Simulation summary

crystal; case; theory; remark; result
step with initial state cyclo[C(CH(CH₃)₂)CH₂CH₂CH(CH₃)CHCH]* and final state cyclo[C(CH(CH₃)₂)CH₂CH₂C(CH₃)CHCH]* + H* on Ru (101̄5); -; r²SCAN+rVV10//rev-vdW-DF2; not checked against measurements; reaction energy (each species adsorbed separately) -0.59 eV
vitreous Na₂Si₂O₅; reaction Si-O + H2O → Si-OH + H-O of one molecule with one Si-O bond, scission of one typical 1.63 Å bond, first shell of attacked Si: 4 O, of departing O: 2 Si + 1 Na, O-centered angles involving this bond 117° and 122°; r²SCAN+rVV10; "this method missed its lab check on reaction energies; a learned potential made the glass; other bonds change too; the search is unsure in glasses with a metal"; reaction energy (from the free gas and the empty glass, negative if favourable) -0.08 eV
bimolecular surface reaction of Al(CH₃)₃I and MoO₂I adsorbates to Al(CH₃)₂I and MoO₂(CH₃)I adsorbates on the (321) face of molybdenum; -; rev-vdW-DF2; this method puts whole depositions too far uphill; reaction energy (each species adsorbed separately) -1.34 eV
Langmuir–Hinshelwood reaction PtF₂* + H* → PtF* + HF* on the Si termination of PtSi(011) (axis convention b < a < c); -; r²SCAN+rVV10//rev-vdW-DF2; this method puts whole depositions too far uphill; reaction energy (each species adsorbed separately) -0.28 eV
m-HfO₂(1̄11) with surface hydroxyls present as bridging OH (2.3 nm⁻²) and terminal OH (2.3 nm⁻²); reaction HfCl4 → HfCl3* + Cl*, in-plane cell area 1.31 nm²; HSE06-D3(BJ)//r²SCAN+rVV10; "not checked against measurements; other bonds change too"; reaction energy (from the separated reactants to the adsorbed products) -3.18 eV
amorphous SiO2 with 4.1 OH per nm²; "reaction O-H* + SiH(NMe2)3 → O-SiH(NMe2)2* + HNMe2 (SiH(NMe2)3 = tris(dimethylamino)silane) at a full inhibitor layer of (dimethylamino)trimethylsilane (bound by SiMe3(NMe2) + H* → SiC3H9* + C2H7N; 2.8 per nm²), less one molecule per cell,, 1.45 nm² cell"; r²SCAN+rVV10; "not checked against measurements; one patch of a glass that a learned potential made; the slab has a lower form"; reaction energy (from the separated reactants to the separated products) -0.89 eV
reaction Ti(CH3CH(CH3)O)4(NH2)* → Ti(CH3CH(CH3)O)4(NH)* + H* on N/Ti-terminated TiN(100); -; r²SCAN+rVV10//rev-vdW-DF2; this method puts whole depositions too far uphill; reaction energy (each species adsorbed separately) 0.84 eV
bare W(110) slab; "reaction AlMe2(OiPr) → AlC4H10O* + CH3* (AlMe2(OiPr) = isopropoxodimethylaluminium) at a full inhibitor layer of acetylacetone (enol) (bound by Hacac → C5H7O2* + ½ H2; 2.7 per nm²), less one molecule per cell,, in-plane cell area 1.48 nm²"; r²SCAN+rVV10; not checked against measurements; reaction energy (from the separated reactants to the adsorbed products) -2.92 eV